First-principles data

Ru(0001) with 1 ML of H in fcc sites, surface Ru atom (bonded to 2 H and 9 Ru, and to C of the adsorbate; level with the adsorbate-free surface's top heavy atom; one of 3 alike) beside intact adsorbed CH2, coverage 0.99 per nm²; RPBE ΔSCF on r²SCAN+rVV10 geometries (remark: a bond of the surface opens); Fermi-referenced Ru 3d5/2 XPS binding energy calibrated to a single measured peak: 279.92 eV; Ru 3d5/2 binding energy shift relative to the substrate peak: -0.08 eV